First-principles data

At the r²SCAN level, CdZnGe2O6 (C2/c) shows a magnetization M of 0.0 μB per atom. At the G₀W₀@r2SCAN level, Si3C5 (P-43m) shows a one-shot GW band gap of 2.58 eV. At the r2SCAN+rVV10 level, Mg3Si4H4Br6 (P-3m1) shows a volume per atom of 22 Å³/atom. At the r²SCAN level, Mg2S2Cl3 (P-1) shows a bulk modulus K of 11 GPa. At the r²SCAN level, Y3NiPd (C2/m) shows a magnetization M of 0.1 μB per atom. At the r2SCAN+rVV10 level, the (110) facet of chalcopyrite CuGaTe2 shows a depth of the conduction band minimum below the vacuum level in semilocal DFT of 3.98 eV and a semi-local DFT ionization potential (IP) of 4.76 eV. At the r²SCAN level, Co2RhPt (Cmcm) shows a density of 13.34 g/cm^3, an E_hull (compound itself excluded from the hull) of -7 meV/atom, a cohesive energy of 5.22 eV/atom and a DOS at EF of 0.53 per eV per atom. At the r²SCAN level, Tl2Si4O9 (P6_3/m) shows a modulus of rigidity of 63 GPa and a modulus of elasticity of 158 GPa. According to r2SCANh, PbTi2O6 (P-31m) has an energy gap at the r²SCANh level of 2.30 eV and an Eg,dir − Eg (r2SCANh) of 0.40 eV. According to r2SCANh, Li2AgSb (Cmcm) has a magnetization M of 0.0 μB per atom. At the r2SCAN+rVV10 level, ReHg7P16 (Amm2) shows a density of 6.90 g/cm^3, an E_hull (compound itself excluded from the hull) of 264 meV/atom, a cohesive energy of 2.73 eV/atom and a DOS at EF of 0.10 per eV per atom. At the r2SCAN+rVV10 level, Ba3SnSi3Se (Pnma) shows a magnetization M of 0.0 μB per atom. According to r2SCAN+rVV10, RbCdCl3 (Pnma) has a density of 3.71 g/cm^3, an E_hull (compound itself excluded from the hull) of 13 meV/atom and a cohesive energy of 3.01 eV/atom. At the HSE06 level, InAlN2 (Pna2_1) shows a calculated bandgap energy of 2.8 eV. Experimentally, Al0.5In0.5N (alloy, wurtzite, P63mc) has an optical gap of 2.56 eV (film, sputtered on sapphire, degenerate n-type 10^20-10^21 cm-3, Burstein-Moss shifted). At the r2SCAN+rVV10 level, K3CaY3Sc6Ni6Bi8Se3 (P3m1) shows an E_form of -0.9 eV/atom. According to r²SCAN, TiGe3O8 (P2_1/c) has a density of 5.68 g/cm^3, an E_hull (compound itself excluded from the hull) of 25 meV/atom and a cohesive energy of 5.42 eV/atom. At the r²SCAN level, Ca3Dy2Ge3O12 (Ia-3d) shows a volume per atom of 13 Å³/atom. According to r2SCAN+rVV10, pyrite-type OsTe2 has a density of 11.17 g/cm^3, an E_hull (compound itself excluded from the hull) of 6 meV/atom and a cohesive energy of 4.62 eV/atom. At the r²SCAN level, SrLa3Al8 (R3m) shows an E_form of -0.5 eV/atom. According to r²SCAN, BaSrCaH4Br2 (P4/nmm) has a density of 3.87 g/cm^3, an E_hull (compound itself excluded from the hull) of 52 meV/atom and a cohesive energy of 3.26 eV/atom. At the the study of doping limits (r2SCAN+rVV10, against HSE06's band edges) level, Y4PoTe5 (Pmc2_1) shows an n-type Fermi-level pinning position below the conduction band edge of -1.12 eV and an EF − EV at the p-type doping limit of -0.24 eV. According to r²SCAN, a neutral O vacancy in Tl3Sc5O12 (P1) (O-rich) has a formation energy E_f of 2.3 eV. According to HSE06+D3, Cs2NaLi4SbTe2 (I4/mmm) has a magnetization M of 0.0 μB per atom. At the r2SCANh level, RbZn3GaS5 (C2/c) shows a calculated min. direct gap of 3.46 eV and a density of 3.79 g/cm^3.